Calculated properties

| crystal | space group | theory | wavelength of the dip in reflectivity [nm] | reflectivity at the dip wavelength [%] |
|---|---|---|---|---|
| Heusler SnPd2Dy | - | r²SCAN | 440 | 23 |
| Hf$_4$Rh$_7$Si$_6$ | Im-3m, #229 | r²SCAN | 520 | 48 |
| Zn3In | Cmcm | r²SCAN | 740 | 77 |
| SrPdZnGa | R3m, #160 | r²SCAN | 510 | 51 |